r²SCAN+rVV10 predicts that a surface O atom (bonded to 3 Hf, and to Ti of the adsorbate; 1.2 Å below the adsorbate-free surface's top heavy atom) beside intact adsorbed Ti(OiPr)4 on OH-terminated m-HfO2(-111) (terminal OH: 2.3 nm⁻², bridging OH: 2.3 nm⁻²) (θ = 0.57 nm⁻²) has a shortest O–Hf bond length of 2.19 Å, a longest O-Hf bond distance of 2.27 Å and an oxygen–titanium bond distance to the adsorbate of 2.13 Å.